Simulation summary

formula & space group & method & B$_{0}$ [GPa] \\
\hline
HfTaZrSi$_{6}$ & P2 & PBEsol & 162 \\